First-principles data

We ran PBEsol at r2SCAN's lattice on the C–Se complex (CP–SeP) in zinc blende InP (q = 0, point group Cs) and found that its ⟨d(C–In)⟩ (defect C, 4 neighbors, 64-site cell, 1 k-point) is 2.222 Å.